Simulation summary

[optB88-vdW] Ni3In2Se2 shandite, -0.75% equibiaxial strain in (11-20): calculated band gap = 0.00 eV
[HSE06@PBE] defect chalcopyrite cadmium thiogallate in I-4: calculated band gap = 3.27 eV [experimental value: band gap 3.44 eV (defect chalcopyrite, 298 K)]
[HSE06] cubic ordered Mg0.75Cd0.25S in P-43m, -0.75% [001] uniaxial strain: calculated band gap = 3.74 eV
[HLE17] tetragonal ZnTlAlS4 in I-4: calculated band gap = 1.85 eV
[PBEsol] NiAs-type SnCu, +2.4% biaxial (10-10) strain at constant perpendicular cell length: calculated band gap = 0.00 eV
[r²SCAN] rhombohedral BaCdO2 in R-3m: calculated band gap = 2.11 eV
[HSE06] Fe2CuAl3 in P4/mmm: calculated band gap = 0.00 eV
[LDA (VWN)] Sr3CaTe4 in Cmmm: calculated band gap = 1.58 eV